SevenNet-0 (machine-learned potential) run on Cu2In5 (space group C2/m) (remark: doubtful: it relaxed to a cell whose proportions differ from the given one's by over 8%) finished: mean atomic volume = 22.3 Å^3/atom
PET-OMat-S+D3(BJ) (machine-learned potential) run on MgZn4SeTe4 (space group R3m) finished: ΔH_f = -0.50 eV per atom
r2SCAN meta-GGA run on B7N4P3 (space group I-4m2), uniaxial strain ∥ [100]: +1% finished: ΔE vs. the undeformed cell = 1.269 meV/atom, uniaxial normal stress (compression negative) = 5.297 GPa
r²SCAN0 run on Al2BN4Sc (space group P2/m), same cell size and shape as GaAl2BN4 finished: calculated E_gap = 3.84 eV
r2SCAN meta-GGA run on Pt5SbSc (space group P4/mmm), uniaxial strain ∥ [100]: +3.6% finished: mean atomic volume = 17.5 Å^3/atom
HSEsol+SOC run on Ba2ZrTaO6 (space group Fm-3m) finished: calculated E_gap = 0.00 eV
PET-MAD-S 1.6 (machine-learned potential) run on CaMgRb2Sb2 (space group P-4m2) finished: K_0 = 21 GPa
HSEsol run on CaK2Se4Ti (space group P2/m) finished: calculated smallest direct gap = 0.907 eV
DFT (PBEsol) run on Nb4O12PbSr (space group P2/m) finished: ΔH_f = -2.72 eV per atom
r2SCAN meta-GGA run on CuMg3O4 (space group R-3m), same cell size and shape as CdMg3O4 finished: net magnetic moment μ = 0.12 μ_B/atom
DFT (PBEsol) run on ScCrC2 (space group P4/nmm) (remark: without LO-TO splitting) finished: highest-frequency Γ mode without LO–TO splitting = 1184 cm^-1
r2SCAN meta-GGA run on BaSe2Mo2O11 (space group Cmc21), +1.5% biaxial strain in the (010) plane (remark: doubtful) finished: hole effective mass m_h* harmonically averaged over directions = 3.876 m_0